DFT results

BaCuSb(11-20) (space group P6_3/mmc), 9.1 Å thick film by DFT-HSE06 → IP 3.6 eV
PdF4(100) (space group Fdd2), 11.5 Å thick film by DFT-HSE06 → IP 10.1 eV
Be3ZnCd2Se3Te3(10-10) (space group P31m), 18.3 Å thick film by TM → IP 5.4 eV
HfSeTe(001) (space group F-43m), 10.9 Å thick film by DFT-HSE06 → IP 5.6 eV
ordered Sn0.5Si1.5GeC(110) (space group Fmm2), 9.8 Å thick film by DFT-HSE06 → IP 4.8 eV
Tl2HgBr4(100) (space group C2/m), 11.8 Å thick film by AM05 → IP 5.8 eV
InGa4PSb4 (space group R3m), (11-20) surface, 6.4 Å film by DFT-HSE06 → IP 5.1 eV
ordered MgPbSe1.5Te0.5(010) (space group P1), 8.3 Å thick film by HISS+SOC → IP 5.4 eV
scheelite-type ScVO4(001) (space group I4_1/a), 5.3 Å thick film by HISS → IP 9.7 eV
SnZrBr6 (space group C2/m), sheet, 1 layer by HISS+SOC → IP 7.1 eV
foordite SnNb2O6(001), 11.1 Å thick film by rev-vdW-DF2 → IP 6.9 eV
SrBe2N2(100) (space group I4/mcm), 11.2 Å thick film by TASK → IP 4.7 eV
YZnPS, sheet by HISS → IP 7.0 eV
rock-salt SrPo(001), 6.8 Å thick film by DFT-PBEsol → IP 4.6 eV
Cs2PaF7(001) (space group C2/c), 7.0 Å thick film by DFT-r2SCAN → IP 8.1 eV
GaAlBAs3(010) (space group Cm), 5.6 Å thick film by sX-LDA → IP 5.7 eV